Computed values

crystal, case, method, remark, result
amorphous Al2O3 with 7.2 OH per nm², "surface O atom (bonded to H and 2 Al; donating an H bond to O; 2.5 Å below the adsorbate-free surface's top heavy atom) beside intact adsorbed thiophene, coverage 0.90 per nm²", r²SCAN+rVV10, "one small patch, and a learned potential made the glass; the surface is metastable, as it has a lower form; a bond of the surface opens", interatomic distance between bonded O and H atoms 1.04 Å; shortest O–Al bond length 1.78 Å; longest O–Al bond 1.79 Å; H···O distance of the donated hydrogen bond 1.52 Å
"amorphous SiO₂ after drying, with 1.4 free OH/nm² and exposed, strained Si centers", "surface O atom (bonded to H and Si, and to Al of the adsorbate; 0.4 Å below the adsorbate-free surface's top heavy atom) beside intact adsorbed AlMe2(OiPr), adsorbed at a surface density of 0.69 × 10¹⁴ per cm²", r²SCAN+rVV10, "one small patch, and a learned potential made the glass; the surface is metastable, as it has a lower form; at best metastable, as a reacted form is lower", interatomic distance between bonded O and H atoms 0.97 Å; interatomic distance between bonded O and Si atoms 1.71 Å; O–Al bond length to the adsorbate 1.93 Å
a-InGaZnO₄ functionalized with OH at 6.9 groups/nm², "surface O atom (bonded to H, In and Zn; donating an H bond to O; 0.5 Å below the surface's top heavy atom)", r²SCAN+rVV10, "one small patch, and a learned potential made the glass; the surface is metastable, as it has a lower form", interatomic distance between bonded O and H atoms 0.97 Å; interatomic distance between bonded O and In atoms 2.10 Å; interatomic distance between bonded O and Zn atoms 2.16 Å; H···O distance of the donated hydrogen bond 2.18 Å
bare monoclinic HfO2(001), "surface O atom (bonded to H and 2 Hf; donating an H bond to F; 0.1 Å above the adsorbate-free surface's top heavy atom) beside reacted HF (split into F (on Hf) and H (on O)), coverage 0.95 per nm²", r²SCAN+rVV10, "the surface is metastable, as it has a lower form; other products may be lower", interatomic distance between bonded O and H atoms 0.97 Å; shortest O–Hf bond length 2.07 Å; longest O–Hf bond 2.19 Å; H···F distance of the donated hydrogen bond 1.94 Å